Computed values

* TiS (titanium(II) sulfide) (space group #109): r2SCAN bulk modulus 150 GPa
* Zr3V2C3N2 (space group #139): vdW-DF3-opt1 density of states within about 0.2 eV of the Fermi level 0.517 states/eV per atom
* MgCd4Zn2Te7 (space group #44), +1% strain applied along the [100] axis: PBEsol mean electron effective mass 0.08 m_e
* SrCdS2O8 (space group #148), same cell size and shape as SrMgS2O8: r2SCAN shear modulus (Hill average) 40.22 GPa, Young's modulus (Hill average) 105.9 GPa, elastic constant C11 163.5 GPa, elastic constant C12 79.60 GPa, elastic constant C13 73.13 GPa
* LiZrCoSi (space group #216): HSEsol elastic constant C44 110.7 GPa, Poisson's ratio (Hill average) 0.240, longitudinal speed of sound in a polycrystal 7.073 km/s, transverse speed of sound in a polycrystal 4.137 km/s, elastic Debye temperature 586.3 K
* KGaTe2 (space group #122): AM05 volume 36.7 Å³/atom
* W2MoSiC4 (space group #156), P3m1 ordered phase, 30% dissimilar pairs: OFR2 (remark: doubtful: it includes the strain energy of another functional's geometry) energy relative to the P3m1 order with 20% unlike pairs 0.267 meV/atom
* Ga2CO (space group #166): PBEsol volume 11.0 Å³/atom